Calculated properties

covellite CuS in P63/mmc by r2SCAN0 (remark: the same as without the splitting, since it is a metal in r²SCAN0) -> NAC-corrected ω_max at Γ 525 cm^-1
Ba2CoWO6 in Fm-3m by DFT (PBEsol) -> heat of formation -2.39 eV/atom